First-principles data

[DFT (LDA)] LaYO3 (P-3m1), (11-20) surface, 7.5 Å film: ionization energy = 4.37 eV
[PBE0] In3P2As (Imm2), (100) surface, 4.2 Å film: ionization energy = 6.08 eV
[DFT-HSE06] WMo2S6 (Cm, No. 8), 2D sheet, 1 layer thick: ionization energy = 6.24 eV
[PBE+D3(BJ)] rutile-type SiO2, (110) surface, 11.9-Å-thick slab: ionization energy = 7.94 eV; vs experiment: SiO2 (amorphous): ionisation energy 9.4 eV
[SCAN] YOCl (P4/nmm, No. 129), (101) surface, 9.9-Å-thick slab: ionization energy = 6.62 eV
[rSCAN] Ge, (001) surface, H-capped slab of thickness 10.1 Å: ionization energy = 4.97 eV
[DFT-PBE] NaBiO2 (C2/c, No. 15), (001) surface, 9.6-Å-thick slab: ionization energy = 4.54 eV
[DFT-PBEsol] 15R-ZnS, (11-20) surface, 7.6-Å-thick slab: ionization energy = 6.15 eV; vs experiment: ZnS (phase not stated): ionisation energy 7.5 eV (photothreshold)
[DFT-PBEsol] Hf4TeS7, sheet (remark: doubtful): ionization energy = 5.73 eV
[HSE06@PBE] InGaP2 (Pmn21, No. 31), (100) surface, 8.0-Å-thick slab: ionization energy = 5.86 eV
[DFT-PBE] Zn2SeTe (R3m, No. 160), (11-20) surface, 6.3-Å-thick slab: ionization energy = 5.45 eV
[DFT-PBE] InGaAl2P4 (Cm), (010) surface, 4.0 Å film: ionization energy = 5.78 eV
[DFT-PBE] YSc4N5 (C2/m), (100) surface, 18.8 Å film: ionization energy = 3.81 eV
[DFT-PBEsol] SnSi2CGe2 (Imm2, No. 44), (100) surface, 3.6-Å-thick slab: ionization energy = 4.78 eV
[r2SCAN+D3(BJ)] lonsdaleite (C) (P63/mmc, No. 194), (0001) surface, H-capped slab of thickness 10.4 Å: ionization energy = 3.29 eV
[PBE+D4] delta-GaSe (P63mc, No. 186), 2D sheet, 1 layer thick: ionization energy = 5.93 eV; vs experiment: GaSe (phase not stated): ionisation energy 5.4 eV
[PBE+D3(BJ)] BiSb5Se3Te6 (Cm, No. 8), 2D sheet, 1 layer thick: ionization energy = 4.95 eV
[LDA+SOC] GeBi2Te4 (R-3m, No. 166), 2D sheet, thickness of 2 layers: ionization energy = 5.02 eV
[PBE+D3] Sn2GeSi (C2/m, No. 12), (001) surface, H-capped slab of thickness 7.5 Å: ionization energy = 4.84 eV
[DFT-PBEsol] InP, (110) surface, 12.6-Å-thick slab: ionization energy = 5.32 eV; vs experiment: ionisation energy 5.68 eV (single crystal, (110) face, photoelectric threshold)
[vdW-DF-cx] rutile SnO2 (P42/mnm), (001) surface, 6.4 Å film: ionization energy = 6.88 eV; vs experiment: SnO2 (P42/mnm): ionisation energy 7.9 eV (valence band maximum relative to vacuum)
[r2SCAN+rVV10] 2H-SnS2 (P-3m1), sheet, 2 layers: ionization energy = 7.05 eV; vs experiment: SnS2 (P-3m1): ionisation energy 6.44 eV (single crystal, 300 K, slight surface contamination, possible band bending, XPS)
[r2SCAN+rVV10] CdI2-type SnSe2, 2D sheet, thickness of 3 layers: ionization energy = 6.24 eV
[DFT-PBEsol] YPtBi (F-43m, No. 216), (110) surface, 4.8-Å-thick slab: ionization energy = 3.53 eV
[HSE06@PBE] KSbS2 (C2/c, No. 15), (001) surface, 5.9-Å-thick slab: ionization energy = 5.38 eV
[DFT-PBE] Bi2Te2Se, 2D sheet (remark: doubtful): ionization energy = 5.42 eV
[HSE06@PBE] AlBN2 (Cm, No. 8), (010) surface, 4.1-Å-thick slab: ionization energy = 5.76 eV
[DFT-PBE] BiSbTe3, neutral Te-site vacancy (next to 3 Bi and 3 Sb) in a sheet, simulation box of 35 atoms: ionization energy = 4.79 eV
[DFT-r2SCAN] In2ScAlN4 (Cm, No. 8), (010) surface, 5.2-Å-thick slab: ionization energy = 4.80 eV
[r2SCAN+rVV10] MgS (P63mc), (10-10) surface, 3.5 Å film: ionization energy = 4.90 eV
[revTPSS] InAl2P2As (P3m1, No. 156), (11-20) surface, 8.0-Å-thick slab: ionization energy = 5.42 eV
[PW91] Al2S3 (R-3c, No. 167), (10-10) surface, 7.0-Å-thick slab: ionization energy = 6.28 eV